GaBP2 (space group No. 156), (11-20) plane strained biaxially by -1.6% by DFT (PBEsol) -> energy relative to the unstrained cell 6.158 meV/atom, mean in-plane stress, positive in tension -4.143 GPa
CsInI3 (space group No. 148), (0001) plane strained biaxially by +1.5% by DFT (r2SCAN) -> energy relative to the unstrained cell 0.208 meV/atom, mean in-plane stress, positive in tension 0.047 GPa
WMo3S4Te4 (space group No. 187), shear strain of +2.25% between the [11-20] and [1-100] directions by rev-vdW-DF2 -> energy relative to the unstrained cell 1.332 meV/atom, shear stress 1.153 GPa
calcium hydride (space group No. 225), (001) plane strained biaxially by -0.5% by DFT-LDA -> energy relative to the unstrained cell 0.288 meV/atom, mean in-plane stress, positive in tension -0.561 GPa
In3GaSe4 (space group R3m), +2% biaxial strain in the (0001) plane, other dimensions held by r2SCAN+D3(BJ) -> energy relative to the unstrained cell 6.485 meV/atom, mean in-plane stress, positive in tension 1.831 GPa
TiWMoCo (space group No. 44), +1% [010] uniaxial strain by PET-OMat-S (machine-learned potential) -> energy relative to the unstrained cell 0.764 meV/atom, uniaxial stress, positive in tension 1.696 GPa
CuCr5Se8 (space group F-43m), -1.2% biaxial strain in the (001) plane by MACE-MPA-0 (machine-learned potential) -> energy relative to the unstrained cell 1.466 meV/atom, mean in-plane stress, positive in tension -0.936 GPa
Ta2TiMoSi4 (space group No. 25), -0.5% [010] uniaxial strain by SevenNet-l3i5 (machine-learned potential) -> energy relative to the unstrained cell 0.177 meV/atom, uniaxial stress, positive in tension -0.712 GPa
W3Mo2 (space group Fmmm), -1.5% uniaxial strain along [001] by DFT (r2SCAN) (remark: doubtful) -> energy relative to the unstrained cell 4.145 meV/atom
HgGaBr4 (space group P-1), +4.5% biaxial strain in the (001) plane, other dimensions held by PET-OMAD-S+D3(BJ) (machine-learned potential) -> energy relative to the unstrained cell 9.174 meV/atom, mean in-plane stress, positive in tension 0.928 GPa
copper germanium selenide (space group No. 9), shear strain of +1.2% between the [100] and [010] directions by vdW-DF2 -> energy relative to the unstrained cell 0.262 meV/atom, shear stress 0.281 GPa
WMo3 (space group No. 10), +0.75% [001] uniaxial strain by EAM (force field) -> energy relative to the unstrained cell 0.959 meV/atom, uniaxial stress, positive in tension 2.597 GPa
BeZnSe2 (space group No. 8), +1.6% [010] uniaxial strain by PET-OMat-S (machine-learned potential) -> energy relative to the unstrained cell 1.449 meV/atom, uniaxial stress, positive in tension 1.438 GPa
Pb4SnSe3Te2 (space group R3m), +1.5% biaxial strain in the (11-20) plane by DFT (r2SCAN) (remark: doubtful: the cells may differ in a second way, such as a distortion that only some of them made, so their differences needn't come from the stated change) -> energy relative to the unstrained cell 0.445 meV/atom, mean in-plane stress, positive in tension 0.672 GPa
BaCrS2 (space group P4/nmm), -3% biaxial strain in the (001) plane by DFT (PBEsol) -> energy relative to the unstrained cell 23.29 meV/atom, mean in-plane stress, positive in tension -5.542 GPa
CrNi3 (space group Pmmm), +1.5% biaxial strain in the (001) plane by PET-OMat-S (machine-learned potential) -> energy relative to the unstrained cell 6.309 meV/atom, mean in-plane stress, positive in tension 6.137 GPa
SnGe5Se12 (space group No. 5), +2% [100] uniaxial strain, lateral dimensions fixed by DFT (PBEsol) -> energy relative to the unstrained cell 1.095 meV/atom, uniaxial stress, positive in tension 0.681 GPa
FeCoPI, 2D form, both in-plane lattice constants changed by +1% by MACE-MPA-0 (machine-learned potential) -> energy relative to the unstrained cell 1.214 meV/atom, mean in-plane stress, positive in tension 0.563 N/m
AgIn3As2Te2 (space group No. 115), shear strain of +0.75% between the [001] and [100] directions by OFR2 -> energy relative to the unstrained cell 0.124 meV/atom, shear stress 0.175 GPa
Al3GaO4 (space group No. 5), (001) plane strained biaxially by -1% by PET-OMat-S (machine-learned potential) -> energy relative to the unstrained cell 2.592 meV/atom, mean in-plane stress, positive in tension -3.128 GPa
D019 WCo3 (space group No. 194), (0001) plane strained biaxially by +1.2% by HSEsol (remark: doubtful) -> energy relative to the unstrained cell 6.783 meV/atom, mean in-plane stress, positive in tension 7.752 GPa
Ti3Sn (space group Pm-3m), -0.8% biaxial strain in the (001) plane by DFT (r2SCAN) -> energy relative to the unstrained cell 0.810 meV/atom, mean in-plane stress, positive in tension -0.789 GPa
β-BaCu2S2, +1.5% [110] uniaxial strain, lateral dimensions fixed by DFT (r2SCAN) -> energy relative to the unstrained cell 1.172 meV/atom, uniaxial stress, positive in tension 1.490 GPa
RuRhCo2Al4 (space group No. 139), (001) plane strained biaxially by +1.5% by SevenNet-l3i5 (machine-learned potential) -> energy relative to the unstrained cell 4.813 meV/atom, mean in-plane stress, positive in tension 3.996 GPa